Computed values

compound  symmetry  system  theory  remark  result
rhombohedral Cd₅Zn₂Te₇  R3m, #160  neutral Va_Cd (site 1 of 5), 42-atom supercell, referenced to the pure elements  HSE06  doubtful: it includes the strain energy of another functional's geometry  ΔEf 3.35 eV
hexagonal TaNbCAs  P6₃mc, #186  Ti_Ta, 1-in-8 replacement  PBEsol  -  mean density of states in a window of roughly ±0.4 eV centred on EF 0.331 states/eV per atom
monoclinic Ga₆P₂As₃Sb  Pm, #6  Si_Ga (next to 1 As and 3 P), 1-in-12 replacement  PBEsol  doubtful  energy of substitution 1.22 eV
monoclinic AlB₃N₂P₂  Cm, #8  -  rev-vdW-DF2  -  electron band mass 0.76 m₀
Sr2Y2Cu2SeSTe4  Amm2  -  PET-OMat-S+D3(BJ) (machine-learned potential)  -  shear modulus (VRH average) 31.73 GPa; VRH-averaged elastic modulus E 78.98 GPa; highest Γ-point phonon frequency of the simulation cell 268.2 1/cm; excess enthalpy over a mechanical mixture of Cmcm SrYCuSeTe₂ and Cmcm SrYCuSTe₂ 0.628 meV atom⁻¹; Poisson's ratio (Voigt–Reuss–Hill average) 0.245; longitudinal sound velocity vl (polycrystalline) 3.987 km/s
triclinic WTiMo₂Se₇S  P1, #1  middle pair  r2SCAN  -  mean density of states in a window of roughly ±0.4 eV centred on EF 0.310 states/eV per atom
monoclinic YHOSe(100) surface  P2₁/m, #11  10.3 Å thick layer  PBEsol  -  ionization potential 5.25 eV
hexagonal HfCoSn  P6̄2c, #190  neutral Sn_Co (9-fold site), supercell of 36 atoms  optB86b-vdW  -  mean density of states in a window of roughly ±0.4 eV centred on EF 0.521 states/eV per atom
orthorhombic SrPb₃TiVO₈  Amm2, #38  -  r2SCAN  -  formation energy -2.29 eV atom⁻¹
monoclinic RuNi₄Al₅(110) surface  C2/m, #12  7.7 Å thick layer  HSE12s  doubtful: it includes the strain energy of another functional's geometry  surface energy 2.04 J m-2
In2Al3Sb5  I-4m2  -  r2SCAN+SOC  -  theoretical smallest valence-to-conduction band gap at the same k-point 0.936 eV
Ag3Cu4  Fmmm  -  r2SCAN  -  unit cell dimension a 4.028 Å; cell parameter along the b axis 4.033 Å; lattice constant c 24.12 Å; mass density 9.793 g/cm^3; mean nearest-neighbor separation 2.586 Å; average distance from Cu to its 8 nearest neighbors 2.523 Å
Zr5TaN6  Pm  As substituting for N (next to 1 Ta and 5 Zr), 1 in 12  PET-OMat-S (machine-learned potential)  -  energy of substitution 4.61 eV
orthorhombic CaAgAsO₄  Cmcm, #63  neutral As_Ag, supercell of 28 atoms  HSE06  -  mean outward NN displacement Δr around the defect -0.124 Å; max. displacement of host atoms 0.167 Å
orthorhombic YSc₂N₃  Cmcm, #63  -  r2SCAN  -  unit cell dimension a 11.45 Å; cell parameter along the b axis 6.577 Å; lattice constant c 4.665 Å
orthorhombic Li₄SnO₄  Cmcm, #63  -  MACE-MPA-0 (machine-learned potential)  -  K0 79 GPa